Computed values

the NiGe4(101) surface [#125] (t_film = 7.6 Å) was studied in N12 (remark: doubtful: it includes the strain energy of another functional's geometry), where its E_surf equals 0.7 J/m2.

the ZrPtSi(10-10) surface [#186] (t_film = 10.9 Å) was studied in PET-MAD-S 1.6 (machine-learned potential) (remark: doubtful: the cells may differ in a second way, such as a distortion that only some of them made, so their differences needn't come from the stated change), where its E_surf equals 2.0 J/m2.

Within PBEsol, the Ti2GaC(11-20) surface [#160] (t_film = 7.6 Å) is found to have an E_surf of 2.6 J/m2.

the Ti3Cu2O(001) surface [#213] (t_film = 8.3 Å) was studied in r²SCAN+rVV10, where its E_surf equals 2.5 J/m2.

the Co3Si(010) surface [#63] (t_film = 11.0 Å) was studied in HSE06 (remark: doubtful: it includes the strain energy of another functional's geometry), where its E_surf equals 0.8 J/m2.

Within PET-OMAD-S (machine-learned potential), the SrScIn(100) surface [#129] (t_film = 9.8 Å) is found to have an E_surf of 0.8 J/m2.

the Rh4Ni5(100) surface [#139] (t_film = 7.7 Å) was studied in PBEsol, where its E_surf equals 2.8 J/m2.

the WCo(10-10) surface [#166] (t_film = 4.6 Å) was studied in HSE06 (remark: doubtful: it includes the strain energy of another functional's geometry), where its E_surf equals 3.1 J/m2.

Within WC, the BeZnTe2(110) surface [#122] (t_film = 10.3 Å) (remark: doubtful: it includes the strain energy of another functional's geometry) is found to have an E_surf of 0.5 J/m2.

the La2ZnSi(010) surface [#11] (t_film = 4.1 Å) was studied in MACE-MPA-0 (machine-learned potential), where its E_surf equals 0.8 J/m2.

the MgNi4As2(001) surface [#136] (t_film = 7.3 Å) was studied in r²SCAN, where its E_surf equals 1.5 J/m2.

Within PBEsol, the rutile-type iridium dioxide(101) surface (t_film = 12.9 Å) is found to have an E_surf of 1.9 J/m2.

Within r²SCAN, the LaPdAgSn2(100) surface [#129] (t_film = 6.8 Å) is found to have an E_surf of 1.1 J/m2.

the Y4CuIn(010) surface [#11] (t_film = 13.9 Å) was studied in HSE06 (remark: doubtful: it includes the strain energy of another functional's geometry), where its E_surf equals 1.2 J/m2.

The (11-20) surface of NbRuGe [P-6m2] (10.6 Å film) was studied in r²SCAN, where its E_surf equals 2.4 J/m2.

Within r²SCAN, the Ba8AuIn2(110) surface [#12] (t_film = 11.2 Å) is found to have an E_surf of 0.4 J/m2.

Within PBEsol, the LiMgPdSn(110) surface [#216] (t_film = 4.5 Å) is found to have an E_surf of 0.9 J/m2.

the Zr2N2O(100) surface [#139] (t_film = 6.0 Å) was studied in r²SCAN+rVV10, where its E_surf equals 1.3 J/m2.

the CaYPt4In2(11-20) surface [#187] (t_film = 11.3 Å) was studied in HSE06 (remark: doubtful: it includes the strain energy of another functional's geometry), where its E_surf equals 1.1 J/m2.

Within r²SCAN+D3(BJ), the calcium zirconium oxide(010) surface [#63] (t_film = 20.7 Å) is found to have an E_surf of 2.0 J/m2.

Within PBEsol, the NdH2O2Cl(010) surface [#11] (t_film = 5.7 Å) is found to have an E_surf of 0.7 J/m2.

the ZrTiAg(101) surface [#129] (t_film = 9.7 Å) was studied in SevenNet-l3i5 (machine-learned potential), where its E_surf equals 1.3 J/m2.

Within r²SCAN+D3(BJ)-ATM+SOC, the (100) surface of Th2Pd2In [P4/mbm] (7.8 Å film) (remark: doubtful: it includes the strain energy of another functional's geometry) is found to have an E_surf of 1.7 J/m2.

The (010) surface of HfZr2Rh3 [Immm] (8.7 Å film) was studied in LDA (remark: doubtful: it includes the strain energy of another functional's geometry), where its E_surf equals 2.4 J/m2.

Within r²SCAN+SOC, the CaY4Pt5(101) surface [#123] (t_film = 13.5 Å) (remark: doubtful: it includes the strain energy of another functional's geometry) is found to have an E_surf of 1.6 J/m2.

The (010) surface of Cs2CaClI3 [Immm] (12.1 Å film) was studied in PBEsol, where its E_surf equals 0.1 J/m2.

Within PBEsol, the BeCdSe2(110) surface [#122] (t_film = 6.0 Å) is found to have an E_surf of 0.5 J/m2.

The (11-20) surface of Sc4InGeC2 [P-6m2] (6.6 Å film) was studied in PBEsol, where its E_surf equals 1.5 J/m2.

the SrPdIn(001) surface [#62] (t_film = 8.5 Å) was studied in vdW-DF3-opt2 (remark: doubtful: it includes the strain energy of another functional's geometry), where its E_surf equals 0.9 J/m2.

Within PBEsol, the Pb2SeTe(100) surface [#31] (t_film = 9.1 Å) is found to have an E_surf of 0.3 J/m2.

the Sr2Pt3Zn6(10-10) surface [#189] (t_film = 6.7 Å) was studied in r²SCAN, where its E_surf equals 1.0 J/m2.

the GeSiO4(010) surface [#7] (t_film = 7.1 Å) was studied in MACE-MPA-0 (machine-learned potential), where its E_surf equals 1.4 J/m2.